* fluorinated monoclinic HfO2(001), with 7.6 bridging F per nm², C atom (in C3H9Si; bonded to 3 H and Si; C-Si 1.87 Å) of reacted SiMe3Cl (split into C3H9Si (on O) and Cl (on Hf)), coverage 0.95 per nm²: HSE06 ΔSCF on r2SCAN+rVV10 geometries (remark: not checked against measurements; one of several forms of this termination; the surface is metastable, as it has a lower form; other products may be lower) C 1s core-electron binding energy shift (ΔCEBE) from the C site with 3 H and one Si as bonded neighbours in an isolated SiMe3Cl molecule -0.46 eV
* low-density amorphous structure of InGaZnO4 at 5.24 grams per cubic centimetre, O atom (bonded to 1 Ga and 3 Zn at 1.90 to 2.00 Å), defect-free, melt-quenched sample 4: r2SCAN with semicore states (remark: such values missed their lab check; a learned potential made the glass) ¹⁷O C_Q 1.61 MHz
* third intermediate in the aqueous cleavage of the In-O bond of In(OH)2(H2O)-OZn(OH)(H2O)2 (a cluster model of an oxide of In, Ga, Zn or Sn, such as IGZO or ITO) by H2O2 (keeping its O-O bond), 3 further explicit waters, etchant at 1 mol/L, a path on which the metal first binds the new group; at this point: with the bond whole and a new group other than water on the metal: ωB97M-V/SMD//B3LYP-D4 Wiberg bond order between the central In and the leaving O 0.20, intrinsic atomic orbital (IAO) charge on the In center 1.57 e, intrinsic atomic orbital (IAO) charge of the departing oxygen -0.80 e
* H2 on Rh(111): rev-vdW-DF2 (remark: this method missed its lab check on binding energies) ΔG_ads (harmonic approximation, 200 °C, 10 Pa) 0.44 eV, ΔG_ads (harmonic approximation, 300 °C, 10 Pa) 0.62 eV, ΔG_ads (harmonic approximation, 400 °C, 10 Pa) 0.81 eV
* Ti-doped polar orthorhombic ZrO2 (Pca2₁) with Ti on 6.25% of cation sites, stress-free, Zr30Ti2O64 SQS supercell, one configuration: r²SCAN (remark: not checked against measurements) unit-cell parameter a 5.288 angstrom, b 5.053 angstrom, c lattice parameter 5.084 angstrom
* clean Co(0001) surface, reaction Mo(MeCp)(CO)2(NO) → Mo(MeCp)(CO)(NO)* + CO* (Mo(MeCp)(CO)2(NO) = dicarbonyl(methylcyclopentadienyl)(nitrosyl)molybdenum), surface cell area 0.84 nm²: optB88-vdW//r2SCAN+rVV10 (remark: not checked against measurements) ΔE_rxn (separated reactants → adsorbed products) -3.19 eV
* the gas-phase ion-pair formation e⁻ + Rh(acac)2 → Rh(acac)⁺ + acac⁻ + e⁻, acac: acetylacetonato: B2GP-PLYP-D3(BJ)//ωB97X-D3(BJ) (remark: not checked against measurements) thermodynamic threshold (T = 0 K) 8.26 eV
* subsurface interstitial H under the Pd(100) surface, 1.6 H atoms/nm², most stable site 2.15 to 4.3 Å deep: BEEF-vdW on rescaled rev-vdW-DF2 geometries (remark: the same calculation in rev-vdW-DF2 missed its lab check on pure metals) absorption energy of H relative to ½ H2(g) (negative = exothermic) 0.13 eV, E − E(H on surface) 0.36 eV
* amorphous In-Ga-Zn-O (In:Ga:Zn = 3:1:2), O atom (bonded to 1 In, 1 Ga and 2 Zn at 1.91 to 2.13 Å), defect-free, melt-quenched sample 2: HSE06 on r2SCAN geometries (remark: such values missed their lab check; a learned potential made the glass) ¹⁷O C_Q -2.26 MHz
* clean Mo(110) surface, C atom (in C3H9Si; bonded to 3 H and Si, and to Mo of the surface; one of 2 alike) of reacted SiMe3Cl (split into C3H9Si (on Mo) and Cl (on Mo)), coverage 0.89 × 10¹⁴ cm⁻²: r2SCAN ΔSCF on r2SCAN+rVV10 geometries (remark: its lab check passed, but had no case like this; other products may be lower) Fermi-referenced C 1s XPS binding energy calibrated to a single measured peak 283.96 eV
* BH2 on Cu(111): rev-vdW-DF2 (remark: this method missed its lab check) formation energy relative to BH3(g) and H2(g) -0.76 eV
* amorphous Al2O3 with 7.2 OH per nm², reaction MeSH → SMe* + H* (by S-H scission; MeSH = methanethiol), 1.11 nm² cell: optB88-vdW//r2SCAN+rVV10 (remark: r2SCAN+rVV10 missed its lab check on barriers; one patch of a glass that a learned potential made; the slab has a lower form) reaction barrier from the adsorbed state 0.84 eV, TS energy relative to separated reactants 0.01 eV
* one substitutional boron atom on the titanium sublattice 0.6 Å beneath the Si/Ti-terminated (131) facet of TiSi2 in the C54 structure, lattice constants ordered a < b < c, boron displaced from the site upon relaxation: rev-vdW-DF2 (remark: this method missed its lab check on pure metals; metastable, as a structure with a displaced host atom lies over 1 eV lower) formation energy of substitutional B at the Ti site relative to BH3(g) − 3/2 H2(g) and Ti(s) 2.54 eV
* tetragonal CuAuSn (I4/mmm): TASK (remark: not checked against measurements) ρ₀λ product along a (constant mean free path approximation) 9.30 ×10⁻¹⁶ Ω m², ρλ along the c axis at constant λ 15.3 ×10⁻¹⁶ Ω m², orientation-averaged ρ₀λ figure of merit in the constant-mean-free-path approximation 10.7 ×10⁻¹⁶ Ω m²
* aqueous oxidation of the Si-C bond of SiF3-CH3 (a cluster model of a low-k organosilicate) by H2O2 with F⁻, 3 extra explicit H2O, preassociated etchant at 1 mol/L, multistep oxidation: r2SCAN-D4/SMD//B3LYP-D4 (remark: this method missed its lab check) complexation free energy at 25 °C (reactant complex minus separated reactants) 24.7 kJ mol⁻¹, relative Gibbs energy of TS1 (Si-O bond forming and H transfer, 25 °C, separated reactants taken as zero) 33.1 kJ mol⁻¹, Gibbs energy of the addition intermediate at 25 °C measured from the isolated reactants 20.3 kJ mol⁻¹, Gibbs energy of the second transition state relative to the separated reactants (Si-O forms, C-O forms, Si-C breaks, O-O breaks and H transfer, 25 °C) 80.1 kJ/mol, Gibbs free energy change from the separated reactants to the product complex at 25 °C -346.2 kJ mol⁻¹
* ClF3 adsorbed on Ge(100)-(2×1), with one H on each dimer atom, coverage 0.78 per nm², intact: RPBE-D3//r2SCAN+rVV10 (remark: not checked against measurements; at best metastable, as a reacted form is lower in r2SCAN+rVV10) binding energy to the surface (negative if bound) -0.58 eV
* gas-phase DEA reaction HNO3 + e⁻ → NO3 + H⁻, parent molecule: nitric acid: r2SCAN-D4//ωB97X-D3(BJ) (remark: not checked against measurements) thermodynamic threshold (T = 0 K) 3.30 eV
* Re(0001) bearing 1.0 terrace Cl per nm², etch step *ReCl3 + *Cl → ReCl4(g) (the Re is an adatom, and takes Cl from the terrace), 1.05 nm² supercell: r2SCAN+rVV10 ZPVE correction to the reaction barrier -0.02 eV
* the reaction NH2* → NH* + H* on Mo/N-terminated β-Mo2N(001): r2SCAN+rVV10//rev-vdW-DF2 (remark: not checked against measurements) reaction energy for separately adsorbed reactants and products -0.14 eV
* wurtzite gallium(III) nitride (P6_3mc), Ge on the Ga site next to interstitial H (Ge(Ga)–H(i)), defect charge of 0: r²SCAN Bader effective charge of an individual N atom at a distance of 1.9 Å from the defect center -1.58 e, average partial charge from Bader analysis of 2 nitrogen atoms 2.0 Å away from the defect center -1.60 e, average partial charge from Bader analysis of 2 gallium atoms 2.4 Å away from the defect center 1.63 e, average partial charge from Bader analysis of 2 gallium atoms 2.7 Å away from the defect center 1.61 e, Bader effective charge of an individual N atom at a distance of 2.8 Å from the defect center -1.59 e, average partial charge from Bader analysis of 3 nitrogen atoms 2.9 Å away from the defect center -1.60 e
* gas-phase oxygen transfer Ru(C2H5)Cp(CO) + N2O → RuO(C2H5)Cp(CO) + N2: transition-state theory with Eckart tunneling on ωB97M-V//ωB97X-D3(BJ) (remark: this method missed its lab check on rates; needs a change of spin, so may be far slower) log10 of the fraction of collisions leading to reaction at 100 °C (singlet path, high-pressure limit) -21.9, log10 of the fraction of collisions leading to reaction at 200 °C (singlet path, high-pressure limit) -18.1, log10 of the fraction of collisions leading to reaction at 300 °C (singlet path, high-pressure limit) -15.6, log10 of the fraction of collisions leading to reaction at 400 °C (singlet path, high-pressure limit) -13.9
* beta-WB (Cmcm), averaged over orientations, single crystal with fully diffuse surfaces: r2SCAN + a Boltzmann size-effect model (remark: not checked against measurements; its bulk resistivity comes from a calculation that missed its lab check) resistivity of a 5 nm wide square wire at 295 K 28.4 μΩ-cm, resistivity of a 10 nm wide square wire at 295 K 20.6 μΩ-cm, resistivity of a 20 nm wide square wire at 295 K 16.8 μΩ-cm, resistivity of a 50 nm wide square wire at 295 K 14.6 μΩ-cm
* cleavage of fluorine from surface-bound SiF3N(CH3)2, with SiF2N(CH3)2 and F both staying adsorbed, on NbSi2(10-12) terminated by silicon: rev-vdW-DF2 (remark: the saddle has no imaginary mode on a rigid slab; the surface itself rearranges; DFT didn't follow the whole path) Si-F bond length in the transition state (breaking bond) 2.79 angstrom, net QTAIM charge on the adsorbate in the transition state -1.07 e, ΔE_ZPE‡ for the forward reaction -0.03 eV
* hexagonal cadmium selenide, interstitial Ru (Ru(i)): HSE d_NN(Ru–Se) at q = +2 2.69 angstrom
* H_i near the interfaces of the Hf0.5Zr0.5O2/SiO2/Si(001) stack, 4.8 Å into the amorphous Hf0.5Zr0.5O2 from interface 2, the first interface of SiO2 with Hf0.5Zr0.5O2, bonded to 1 O at charge +1, bonded to 1 Hf + 2 Zr at charge -1: TASK (remark: one site in one model; one charge is only metastable; the same calculation in HSE06 missed its lab check) energy of the +1/-1 charge transition level above the valence-band maximum of silicon -0.12 eV
* gas-phase reaction Se(OtBu)2 + H2O → Se(OH)(OtBu) + tBuOH: PBE0-D3(BJ) (remark: not checked against measurements; the barrier from the reactants' complex may be much higher) single-step enthalpy barrier at 298 K from separated reactants 125.2 kJ mol⁻¹, ΔS^‡ of the elementary step at 298 K and 1 bar, vs. separated reactants -154 J/(mol K)
* iron–selenium neutral-atom pair in isolation, pair energy minus the sum of the isolated-atom energies, lowest state found: scalar-relativistic ωB97M-V (remark: not checked against measurements) V(r = 1.2 Å) 39.57 eV, V(r = 1.3 Å) 24.20 eV, V(r = 1.4 Å) 14.26 eV, V(r = 1.5 Å) 7.905 eV, V(r = 1.6 Å) 3.381 eV, V(r = 1.8 Å) -0.957 eV
* bixbyite In2O3 (Ia-3), N on O's site next to a vacancy of O, in its lowest form at each charge: HSE (remark: not checked against measurements) relaxation volume of the defect with charge +1, electron chemical potential at the VBM 4.3 Å³, relaxation volume (charge state +1, electron reservoir at the CBM) 10.2 Å³, biaxial strain coefficient of the defect formation energy ((001) plane, tensile positive), lowest value over all orientations, charge state +1, Fermi energy at the valence-band edge -71 meV/%, maximum dE_f/dε over defect orientations for biaxial tensile strain in the (001) plane, q = +1, E_F at the VBM -23 meV/%, minimum ∂E_form/∂ε over orientations, uniaxial tension along [110] with lateral relaxation, charge state +1, Fermi level at E_v -41 meV/%, max ∂E_form/∂ε for [110] uniaxial stress, tension positive, maximum taken over orientations, charge state q = +1, ε_F = VBM 3 meV/%
* gaseous AlCl2(hfac), name: dichloro(hexafluoroacetylacetonato)aluminium: ωB97X-D3(BJ) Hirshfeld charge on Al 0.49 e, Hirshfeld (stockholder) charge of each Cl atom -0.22 e, Hirshfeld charge on the hexafluoroacetylacetonato ligand -0.05 e
* cubic diamond (carbon), substitutional B dopant next to a single vacancy (B(C)–Va(C)), energetically preferred configuration in each charge state: HSE lowest diagonal component of the elastic dipole tensor in its principal axes, for charge state -1 and a Fermi level at the valence band edge (positive if it swells the crystal) -8.6 eV, intermediate principal double-force moment of the defect (elastic dipole, positive = expansive), charge -1, Fermi level at the top of the valence band 9.4 eV, maximum principal elastic dipole, charge -1, E_F − E_VBM = 0 (positive for expansion) 9.4 eV
* Zr-alloyed SrTiO3 perovskite with 1 Zr on the Ti sublattice per 4 formula units, pseudomorphic (001) layer, equibiaxial strain -1%, crystal symmetry P1, pseudocubic axis convention a ≤ b: PBEsol on r2SCAN+rVV10 geometries (remark: not checked against measurements; for one orientation of the dopants) average titanium Born charge along a 6.90 e, ⟨Z*_bb⟩ of Ti 6.90 e, average c-axis Born charge of titanium 6.14 e, average oxygen Born charge along a -3.09 e, ⟨Z*_bb⟩ of O -3.10 e, average c-axis Born charge of oxygen -2.96 e
* SiN adsorbed on Ir(111): r2SCAN+rVV10//rev-vdW-DF2 (remark: the same calculation in rev-vdW-DF2 missed its lab check) formation energy relative to NH3(g), SiH4(g) and H2(g) -0.39 eV